Calculated properties

* V_O + Cl near the interface of amorphous HfO2 on single-layer MoS2, 1.1 Å into the amorphous HfO2 from interface 1: r²SCAN+rVV10 (remark: one site in one model; shallow levels aren't counted) stable charge across the gap of monolayer MoS2 1 e